Computed values

trigonal N3 Sc2 Y1 (P-3m1, trigonal) by DFT-LDA => density of states within about 0.2 eV of the Fermi level 0.034 states/eV per atom
orthorhombic Ge2 Ni1 Pd1 (Pmn2_1, orthorhombic), (100) surface plane, 3.6 Å thin film by GGA-PBEsol => surface energy 1.42 J/m2
tetragonal ordered Mg0.5Cd0.5O (P4/mmm, tetragonal) by GGA-PBEsol => density 6.043 g/cm³, mean distance to the nearest neighbour 2.262 Å, mean distance from Mg to its 6 nearest neighbours 2.263 Å, mean distance from Cd to its 6 nearest neighbours 2.263 Å
orthorhombic ordered Ga0.25Al0.75As (Amm2, orthorhombic) by r²SCAN => lattice constant a 4.016 Å, lattice constant b 8.028 Å, lattice constant c 11.34 Å